Q: What does LC-ωPBE-D3(BJ)/SMD//B3LYP-D4 give for Ti-O cleavage by aqueous acetic acid in a Ti(OH)3-OTi(OH)3 cluster representing TiO2 (plus 3 explicit H2O, etchant conc. 1 M, route beginning with attachment of the incoming group to the metal) (remark: this method missed its lab check; rough, as its top isn't a saddle; B3LYP-D4 and ωB97M-V disagree, so the saddle may be misplaced; the metal has fewer neighbors than in many solids, so may react far more easily than its film; the metal may hold too few waters; ωB97M-V's barriers on metals are below measured ones; forms with a further bridge, which can be much lower, were left out)?
A: The overall free-energy barrier ΔG‡ (25 °C, largest climb from the reactants or any earlier minimum, even an off-pathway one) is 40.8 kJ/mol and the log10 k (Eyring, per bond, k in s⁻¹, 25 °C, 1 M etchant) is 5.6.

Q: What does HISS give for a vacancy–copper defect pair (V_Zn–Cu_Zn) in ZnO (net magnetization 3 μB (q = 0), 2 μB (q = -1)) (remark: this method missed its lab check)?
A: The (0/-1) CTL above the VBM is 1.27 eV and the (0/-1) CTL below the CBM is 2.19 eV.

Q: What does G0W0@ωB97X-D3(BJ)//ωB97X-D3(BJ) give for gaseous InH3(NCMe) (name: (acetonitrile)trihydridoindium)?
A: The EB of occupied level 1 (numbered from the HOMO, degenerate levels grouped) is 9.6 eV.

Q: What does CCSD(T)//ωB97X-D3(BJ) give for the gas-phase oxidative addition Rh(acac) + HBr → RhH(acac)Br (acac: acetylacetonate) (remark: the same calculation in ωB97M-V missed its lab check on transition metals' reaction enthalpies; a ground state's spin is unsure)?
A: The ΔH of reaction at 298 K is -193.7 kJ/mol.

Q: What does harmonic transition-state theory on rev-vdW-DF2 give for the decomposition CH3NH* → CH3* + NH* on MoSi2(110) (tetragonal, Mo/Si-terminated) (remark: this method missed its lab check on barriers)?
A: The log10(k1/s⁻¹), forward step, T = 200 °C is -2.2, the log10(k1/s⁻¹), forward step, T = 300 °C is 0.5, the log10(k1/s⁻¹), forward step, T = 400 °C is 2.5 and the log10 of the site-normalized backward rate constant in s⁻¹ at unit coverages, 300 °C is -5.3.

Q: What does HSE06-D3(BJ)//r2SCAN+rVV10 give for the etch step *AlF + *O + HF(g) + H2O(g) → *AlF-F + *O-H + H2O(g), where F is shared with Al (HF splitting its H-F bond over AlF and O, with H2O as the proton's relay) on fluorinated α-Al2O3(1-102), with 8.2 terminal F and 8.2 bridging F per nm² (at a site with one Al that starts bonded to O at 1.83, O at 1.85, O at 1.88, O at 1.94, O at 2.00 and F at 1.93 Å, 1.22 nm² cell) (remark: not checked against measurements; other bonds change too; the surface is metastable, as it has a lower form)?
A: The ΣE(isolated products) − ΣE(isolated reactants) is 0.49 eV and the overall reaction energy at the best site identified (reactants and products both separated) is -0.45 eV.

Task: estimate the HSE06 on r2SCAN+rVV10 geometries result for 2H-MoS2 (P63/mmc) with Si on 2.08% of the S sites (7.7×10²⁰ cm⁻³) (bulk layered crystal, periodic array of neutral dopants, at the undoped r2SCAN+rVV10 lattice, no spin-orbit coupling) (remark: not checked against measurements).
Answer: ratio of doped to undoped valence-band velocity, folding-corrected, at the level for one hole per dopant 0.77, Bloch character retained by the unfolded valence band at the energy to which one hole per dopant would empty it 71 %, Si share of the valence band at the Fermi level for one hole per dopant 2.9 % and fraction of undoped valence-band states on the atom that the dopant replaces, at EF for one hole per dopant 0.7 %

Q: What does HSE06 on r2SCAN geometries give for an O atom (bonded to 3 In and 1 Zn; 3.33 Å from the defect) at an O vacancy with one H 3.8 Å away (charge -1; as H on metal; the missing O was bonded to 3 In and 1 Zn; the metals nearest to the vacant site are Zn at 1.8 Å, In at 1.8 Å, In at 2.2 Å, Zn at 2.9 Å and In at 3.2 Å) in indium zinc oxide (amorphous, 2 In per 1 Zn) (remark: such values missed their lab check; a learned potential made the glass; it may ionize in a larger cell; metals trap two of the electrons, and in HSE06 such forms are almost never as stable as charge +1)?
A: The ¹⁷O quadrupolar coupling constant C_Q is 2.61 MHz.